At the r²SCAN level, GaAuY (C2/m) shows an ε2^inter(3 eV) of 8.9 and an ε2^inter(5 eV) of 9.7.
According to r²SCAN, Mg6YLa2 (P6/mmm) has an ε2^inter(3 eV) of 7.4 and an ε2^inter(5 eV) of 4.7.
According to r²SCAN, GaMoMn2 (P4/mmm) has an ε2^inter(3 eV) of 21 and an ε2^inter(5 eV) of 12.
At the r²SCAN level, Zn2AgLa (Cmcm) shows an ε2^inter(0.5 eV) of 89, an ε2^inter(0.75 eV) of 56, an ε2^inter(1 eV) of 42, an ε2^inter(1.25 eV) of 27, an ε2^inter(1.5 eV) of 22 and an ε2^inter(2 eV) of 21.
At the r²SCAN level, Ir7La3Ge2 (R-3m) shows an ε2^inter(0.5 eV) of 57, an ε2^inter(0.75 eV) of 67, an ε2^inter(1 eV) of 50, an ε2^inter(1.25 eV) of 47, an ε2^inter(1.5 eV) of 42 and an ε2^inter(2 eV) of 31.
At the r²SCAN level, SrCo2Si (P63/mmc) shows an ε2^inter(0.5 eV) of 8.1, an ε2^inter(0.75 eV) of 9.4, an ε2^inter(1 eV) of 13, an ε2^inter(1.25 eV) of 11, an ε2^inter(1.5 eV) of 13 and an ε2^inter(2 eV) of 11.
According to r²SCAN+rVV10, V2S (P4/nmm) has an ε2^inter(0.5 eV) of 93, an ε2^inter(0.75 eV) of 56, an ε2^inter(1 eV) of 49, an ε2^inter(1.25 eV) of 32, an ε2^inter(1.5 eV) of 22 and an ε2^inter(2 eV) of 18.
According to r²SCAN, Pt6Pd5Sb (Immm) has an ε2^inter(3 eV) of 12 and an ε2^inter(5 eV) of 5.3.
At the r²SCAN level, CaPdIn (P-62m) shows an ε2^inter(0.5 eV) of 76, an ε2^inter(0.75 eV) of 45, an ε2^inter(1 eV) of 33, an ε2^inter(1.25 eV) of 27, an ε2^inter(1.5 eV) of 19 and an ε2^inter(2 eV) of 9.9.
At the r²SCAN level, GaCu (P6/mmm) shows an ε2^inter(3 eV) of 10 and an ε2^inter(5 eV) of 7.0.
At the r²SCAN level, Al2AgSrSi (Imm2) shows an ε2^inter(3 eV) of 19 and an ε2^inter(5 eV) of 5.4.
At the r²SCAN level, Mo4WV4 (I4/mmm) shows an ε2^inter(0.5 eV) of 67, an ε2^inter(0.75 eV) of 46, an ε2^inter(1 eV) of 38, an ε2^inter(1.25 eV) of 37, an ε2^inter(1.5 eV) of 33 and an ε2^inter(2 eV) of 27.
At the r²SCAN level, InNb2C (R3m) shows an ε2^inter(0.5 eV) of 16, an ε2^inter(0.75 eV) of 19, an ε2^inter(1 eV) of 25, an ε2^inter(1.25 eV) of 21, an ε2^inter(1.5 eV) of 23 and an ε2^inter(2 eV) of 18.
At the r²SCAN level, ZnRh3Y3 (Cmcm) shows an ε2^inter(0.5 eV) of 51, an ε2^inter(0.75 eV) of 41, an ε2^inter(1 eV) of 32, an ε2^inter(1.25 eV) of 25, an ε2^inter(1.5 eV) of 22 and an ε2^inter(2 eV) of 19.
According to r²SCAN, Cu5Pd2Si (Pbam) has an ε2^inter(3 eV) of 9.4 and an ε2^inter(5 eV) of 5.8.
At the r²SCAN level, cubic Laves phase Ru2Gd shows an ε2^inter(3 eV) of 13 and an ε2^inter(5 eV) of 9.0.
According to r²SCAN, Y2Pd2Zn15 (R-3m) has an ε2^inter(3 eV) of 15 and an ε2^inter(5 eV) of 6.5.
According to r²SCAN, SnTiMn2 (Fm-3m) has an ε2^inter(0.5 eV) of 21, an ε2^inter(0.75 eV) of 30, an ε2^inter(1 eV) of 29, an ε2^inter(1.25 eV) of 22, an ε2^inter(1.5 eV) of 19 and an ε2^inter(2 eV) of 21.
At the r²SCAN level, ZrCu9In2 (R-3m) shows an ε2^inter(3 eV) of 11 and an ε2^inter(5 eV) of 7.4.
At the r²SCAN level, MgSc2YC (P4/mmm) shows an ε2^inter(0.5 eV) of 18, an ε2^inter(0.75 eV) of 16, an ε2^inter(1 eV) of 15, an ε2^inter(1.25 eV) of 17, an ε2^inter(1.5 eV) of 18 and an ε2^inter(2 eV) of 14.
At the r²SCAN level, CrV5 (Cmmm) shows an ε2^inter(3 eV) of 25 and an ε2^inter(5 eV) of 8.5.
At the r²SCAN level, NiSmB4 (I4/mmm) shows an ε2^inter(0.5 eV) of 47, an ε2^inter(0.75 eV) of 38, an ε2^inter(1 eV) of 21, an ε2^inter(1.25 eV) of 23, an ε2^inter(1.5 eV) of 22 and an ε2^inter(2 eV) of 16.
At the r²SCAN level, In2Mg4Ba3 (C2/m) shows an ε2^inter(3 eV) of 9.6 and an ε2^inter(5 eV) of 2.5.
At the r²SCAN level, Zn2Rh2Si (P4/mbm) shows an ε2^inter(3 eV) of 13 and an ε2^inter(5 eV) of 9.1.